{"compound": "PtGaSi", "space_group": "F-43m", "system": "neutral Si-on-Ga antisite, 48-atom cell, from the pure elements", "method": "r²SCAN+SOC", "remark": "doubtful: it includes the strain energy of another functional's geometry", "defect formation energy [eV]": -0.01}
{"compound": "RuCoGa2", "space_group": "Fm-3m", "system": "neutral Ru-on-Ga antisite, 32-atom cell, from the pure elements", "method": "r²SCAN+rVV10", "remark": "doubtful", "defect formation energy [eV]": 1.19}
{"compound": "W4MoS7Se3", "space_group": "Cm", "system": "neutral Mo-on-W antisite (site 2 of 4), 30-atom cell, from the pure elements", "method": "rVV10", "defect formation energy [eV]": -0.33}
{"compound": "Mg4Pd2Sn5", "space_group": "P2/m", "system": "neutral Sn vacancy (site 2 of 3), 33-atom cell, from the pure elements", "method": "PET-OMat-S (machine-learned potential)", "defect formation energy [eV]": 0.83}
{"compound": "MnCo2Ga3", "space_group": "P4/mmm", "system": "V(Mn)[0], 24-atom supercell, referenced to the pure elements", "method": "r²SCAN", "remark": "doubtful", "defect formation energy [eV]": 0.55}
{"compound": "Sc6As5Te", "space_group": "C2/m", "system": "Te(Sc)[0] (site 2 of 2), 36-atom supercell, referenced to the pure elements", "method": "PET-OMat-S (machine-learned potential)", "defect formation energy [eV]": 5.02}
{"compound": "Sr2CoReO6", "space_group": "P21/c", "system": "Co(Sr)[0], 40-atom supercell, referenced to the pure elements", "method": "PBEsol", "remark": "not the ground state", "defect formation energy [eV]": 6.45}
{"compound": "MoNi2Si3", "space_group": "Pmc21", "system": "V(Ni)[0] (next to 3 Mo, 2 Ni and 5 Si), 24-atom supercell, referenced to the pure elements", "method": "OFR2", "remark": "doubtful: it includes the strain energy of another functional's geometry", "defect formation energy [eV]": 2.07}
{"compound": "InGa5PAs5", "space_group": "Pm", "system": "V(Ga)[0] (site 2 of 5), 24-atom supercell, referenced to the pure elements", "method": "PBEsol", "remark": "doubtful", "defect formation energy [eV]": 3.09}
{"compound": "Mg3Cd2ZnSe6", "space_group": "P3m1", "system": "neutral Cd vacancy (site 1 of 2), 48-atom cell, from the pure elements", "method": "PBEsol", "remark": "doubtful", "defect formation energy [eV]": 3.28}
{"compound": "Sc2Ag3", "space_group": "I4/mmm", "system": "neutral N interstitial, 25-atom cell, Sc-rich", "method": "r²SCAN", "defect formation energy [eV]": -1.79}
{"compound": "CdZn5S6", "space_group": "R3", "system": "S(i)[0], 24-atom supercell, referenced to the pure elements", "method": "HSE06", "remark": "doubtful: it includes the strain energy of another functional's geometry", "defect formation energy [eV]": 1.95}
{"compound": "Pb8S5Se3", "space_group": "P-1", "system": "H(i)[0], 32-atom supercell, referenced to the pure elements", "method": "PBEsol", "remark": "doubtful", "defect formation energy [eV]": 0.88}
{"compound": "Ni3AgAl4", "space_group": "P4/mmm", "system": "neutral Ni-on-Ag antisite, 32-atom cell, from the pure elements", "method": "r²SCAN", "defect formation energy [eV]": -0.62}
{"compound": "MnNi5P", "space_group": "P4/mmm", "system": "V(P)[0], 28-atom supercell, referenced to the pure elements", "method": "r²SCAN", "defect formation energy [eV]": 4.03}
{"compound": "CuInAl4O8", "space_group": "F-43m", "system": "F(i)[0], 28-atom supercell, referenced to the pure elements", "method": "r²SCAN+D4", "defect formation energy [eV]": -0.86}